tetragonal Sr-Mn-Sn compound SrMnSn<sub>2</sub> [I4/mmm] by MACE-MPA-0 (machine-learned potential) (remark: not the ground state) -> single-crystal elastic constant C44 17.56 GPa, Poisson's ratio ν<sub>H</sub> in the Hill approximation 0.305, v<sub>L</sub> (polycrystal) 3.130 km s⁻¹, isotropic aggregate V<sub>S</sub> 1.657 km s⁻¹, θ<sub>D</sub> from elastic constants 180.2 K
rutile-type VF<sub>2</sub>, biaxially strained by -0.5% in the (001) plane by r2SCAN0 -> net magnetic moment μ 1.0 μB/atom
CoPtFe2 [P2/m] by GGA-PBE -> net magnetic moment μ 1.9 μB/atom
tetragonal Ba<sub>2</sub>SnZrO<sub>6</sub> (barium tin zirconium oxide) [P4/mmm] by SevenNet-l3i5 (machine-learned potential) (remark: without LO-TO splitting) -> highest optical phonon frequency at Γ 672 1/cm
cubic Ir-Co-Cu-Al compound IrCoCuAl [F-43m] by GGA-PBE (remark: without LO-TO splitting) -> highest optical phonon frequency at Γ 316 1/cm
cubic ordered BaZr<sub>0.5</sub>Ti<sub>0.5</sub>O<sub>3</sub> [Fm-3m], biaxially strained by +0.5% in the (001) plane by rigid-ion Morse (force field) -> mean atomic volume 14 Å³ per atom
tetragonal CsO<sub>2</sub> [I4/mmm], +2% biaxial (001) strain at constant perpendicular cell length by r²SCAN (remark: doubtful) -> minimum distance from O to its nearest neighbors 1.328 Å, maximum first-shell bond length around oxygen 1.328 Å
trigonal NbSbI [P3m1] by r²SCAN (remark: doubtful: it includes the strain energy of another functional's geometry) -> ΔE<sub>f</sub> -0.1 eV atom⁻¹